First-principles data

r²SCAN run on CoZr₂ in I4/mcm, #140 finished: density of states N(E) averaged over approximately EF ± 0.4 eV = 1.036 states/eV per atom
WC run on V₃CaSb₄ in Fmmm, #69, Nb_V (site 1 of 2), 1 of 12 replaced finished: density of states N(E) averaged over approximately EF ± 0.4 eV = 0.799 states/eV per atom
r2SCAN-L run on HgPd₅Se in P4/mmm, #123, neutral Pdᵢ, 28-atom host supercell finished: density of states N(E) averaged over approximately EF ± 0.4 eV = 0.503 states/eV per atom
r²SCAN run on AlIn₅ in Cmmm, #65, neutral Va_In (site 1 of 3), 36-atom host supercell finished: density of states N(E) averaged over approximately EF ± 0.4 eV = 0.446 states/eV per atom
LDA run on Bi₂ZnPd₉ in P4/mmm, #123, neutral Pd_Bi, 24-atom host supercell finished: density of states N(E) averaged over approximately EF ± 0.4 eV = 0.813 states/eV per atom
PBEsol run on TiRhPdGa in I-4m2, Sn substituting for Ga, 1 in 8 finished: density of states N(E) averaged over approximately EF ± 0.4 eV = 0.599 states/eV per atom
PBEsol run on Ba8Pd3Cu in R-3m finished: density of states N(E) averaged over approximately EF ± 0.4 eV = 0.754 states/eV per atom
SOGGA run on Ga₃PtSr₃Ge₂ in P31m, #157, neutral Va_Sr, 27-atom host supercell finished: density of states N(E) averaged over approximately EF ± 0.4 eV = 0.419 states/eV per atom
r²SCAN run on Nb₃Si₂ in P4/mbm, #127, Hf_Nb (6-fold site), 1 of 18 replaced finished: density of states N(E) averaged over approximately EF ± 0.4 eV = 0.524 states/eV per atom
PBEsol run on NiCoLa in P6̄m2, #187 (remark: doubtful: the average over energy may be far from the value at the Fermi level itself, and can even change the other way) finished: density of states N(E) averaged over approximately EF ± 0.4 eV = 1.323 states/eV per atom
PBEsol run on InAgSe₂ in P3m1, #156, Te_Se (next to 3 Ag and 1 In), 1 of 18 replaced finished: density of states N(E) averaged over approximately EF ± 0.4 eV = 0.203 states/eV per atom
PBEsol run on PtNi₃Rh in Cm, #8 (remark: doubtful: the average over energy may be far from the value at the Fermi level itself, and can even change the other way) finished: density of states N(E) averaged over approximately EF ± 0.4 eV = 1.567 states/eV per atom
HSE06 run on Sn₈Cu₅Au₃ in P3̄m1, #164, neutral Au_Sn (site 4 of 4), 48-atom host supercell finished: density of states N(E) averaged over approximately EF ± 0.4 eV = 0.292 states/eV per atom
TASK run on D03-ordered AlFe₃, Li_Fe (next to 8 Fe), 1 of 24 replaced finished: density of states N(E) averaged over approximately EF ± 0.4 eV = 0.668 states/eV per atom, degree of spin polarisation around EF = -57.33 %, net spin magnetic moment per cell = 60.68 μB, largest on-site spin moment = 2.807 μB
HSE06 run on Nb2Pd9Bi in P4/mmm, neutral Nb vacancy, 24-atom cell finished: density of states N(E) averaged over approximately EF ± 0.4 eV = 0.302 states/eV per atom
r²SCAN run on VK₂Br₆ in Fm3̄m, #225 (remark: doubtful) finished: density of states N(E) averaged over approximately EF ± 0.4 eV = 0.462 states/eV per atom